First-principles data

With r2SCAN+rVV10, we obtain for the (100) facet of tetragonal AlCu₂Ni [I4̄m2, #119] (thickness t = 9.1 Å) a surface energy of 2.2 J m-2.